Ca2SCl2 (P-3m1)
functional: rVV10
incompressibility: 29 GPa